Computed values

Formula & Symmetry & Case & Functional & Remark & Result \\
\hline
Sn6SiO8 & No. 216 & +2.25% shear, axes [110] and [001] & GGA-PBEsol & - & calculated E_gap 1.25 eV \\
Cd3HgTe4 & No. 160 & uniaxial strain ε = +1.5% along [1-100] & HSE & - & volume per atom 35.5 Å³/atom \\
MgPb2SnS4 & No. 10 & uniaxial strain ε = +1.2% along [100] & PET-OMat-S (machine-learned potential) & without LO-TO splitting & highest-frequency Γ mode without LO–TO splitting 240 cm⁻¹ \\
TiMn2O6 & No. 162 & - & r²SCAN & not the ground state & hole effective mass (harmonic mean over directions) 1.282 mₑ; highest spin magnetic moment among all atomic sites 2.580 μB \\